Calculated properties

hexagonal CaLaScCu6 (P6/mmm, no. 191) by GGA-PBEsol → D_calc 6.300 g/cm3, avg. NN distance r_NN 2.590 Å, unit-cell edge length a 7.314 Å, c 6.887 Å, avg. NN distance at the Sc site (12 neighbors) 2.948 Å
rhombohedral LaPdCuCd (R3m, no. 160) by r²SCAN → D_calc 8.095 g/cm3, avg. NN distance r_NN 2.769 Å, unit-cell edge length a 4.601 Å, c 14.14 Å, avg. NN distance at the Cd site (6 neighbors) 2.726 Å
monoclinic Sc2IrNi2Pt (C2/c, no. 15) by r²SCAN → D_calc 10.87 g/cm3, avg. NN distance r_NN 2.587 Å, unit-cell edge length a 9.129 Å, lattice parameter b 5.019 Å, c 8.435 Å, lattice angle β of the conventional cell 109.9 deg
rhombohedral Ba4Pd4Li3AuZn4 (R3m, no. 160) by r²SCAN → D_calc 6.163 g/cm3, avg. NN distance r_NN 2.738 Å, unit-cell edge length a 9.007 Å, c 16.73 Å, avg. NN distance at the Au site (6 neighbors) 2.766 Å
tetragonal Ba2AsVN4 (P4mm, no. 99) by GGA-PBEsol → D_calc 6.111 g/cm3, avg. NN distance r_NN 2.102 Å, unit-cell edge length a 4.016 Å, c 7.691 Å, avg. NN distance at the As site (5 neighbors) 2.083 Å
monoclinic Ir2Co8CuNi (C2, no. 5) by GGA-PBEsol → D_calc 12.08 g/cm3, avg. NN distance r_NN 2.474 Å, unit-cell edge length a 8.357 Å, lattice parameter b 7.531 Å, c 4.344 Å, lattice angle β of the conventional cell 100.3 deg
rhombohedral SrOsF6 (R-3m, no. 166) by GGA-PBEsol → D_calc 6.099 g/cm3, avg. NN distance r_NN 2.033 Å, unit-cell edge length a 7.231 Å, c 7.068 Å, avg. NN distance at the Sr site (12 neighbors) 2.713 Å
Mg2AgAlS4 (I-4) by HSE → D_calc 2.942 g/cm3, avg. NN distance r_NN 2.348 Å